Simulation summary

1. Al$_{2}$CuCo (Fm$\bar{3}$m), (110) slab, film 4.1 angstroms in thickness: PBEsol γ$_{surf}$ 1.71 J m-2
2. Sr4SbTe2Cl (I4/mmm), (100) surface, 16.3 Å film: mBEEF (remark: doubtful: it includes the strain energy of another functional's geometry) γ$_{surf}$ 0.31 J m-2
3. PtBi2Se (R-3m), (11-20) surface, 7.9 Å film: PBEsol γ$_{surf}$ 0.64 J m-2
4. CuSnSbSe3 (P21/m), (100) surface, 8.1 Å film: r2SCAN (remark: doubtful: it includes the strain energy of another functional's geometry) γ$_{surf}$ 0.18 J m-2
5. CrAs$_{2}$ (Cmc2$_{1}$), (010) slab, film 5.7 angstroms in thickness: r2SCAN (remark: doubtful: the cells may be in different spin or electronic states, so their differences needn't come from the stated change) γ$_{surf}$ 0.20 J m-2
6. Ca2AuGa (P4/mmm), (110) surface, 7.6 Å film: LDA (remark: doubtful: it includes the strain energy of another functional's geometry) γ$_{surf}$ 1.00 J m-2
7. Sn$_{2}$Al$_{3}$RhSc$_{3}$ (P$\bar{6}$2m), (10$\bar{1}$0) slab, film 18.0 angstroms in thickness: r2SCAN-L (remark: doubtful: it includes the strain energy of another functional's geometry) γ$_{surf}$ 1.01 J m-2
8. Rh$_{5}$Ta$_{4}$Mg (P4/mmm), (110) slab, film 8.2 angstroms in thickness: HSE06 (remark: doubtful: it includes the strain energy of another functional's geometry) γ$_{surf}$ 2.45 J m-2